DFT (PBEsol) run on GaAl4NAs4 (Imm2, #44), at p = 6 GPa finished: DOS near E_F (about ±0.2 eV) = 0.027 states/eV per atom
vdW-DF-cx run on Cu2GaAlSe4 (I-42m, #121) finished: G_VRH = 22.91 GPa, polycrystalline Young's modulus (Hill) = 61.83 GPa, single-crystal elastic constant C11 = 88.14 GPa, single-crystal elastic constant C12 = 61.16 GPa, single-crystal elastic constant C13 = 57.57 GPa